First-principles data

monoclinic ZrO2 [P21/c], C on O's site next to a vacancy of O, charge -1, spin 1/2, on the O site with 4 Zr at a mean 2.21 Å and the O site with 3 Zr at a mean 2.09 Å, about C1 symmetry, nucleus: Zr with 6 O at 2.10 to 2.30 Å and 1 C at 2.19 Å, 6.19 Å from the atom with the most spin / HSE06 (remark: not checked against measurements) / ⁹¹Zr quadrupole coupling constant C_Q: -30.3 MHz / asymmetry of the EFG tensor: 0.84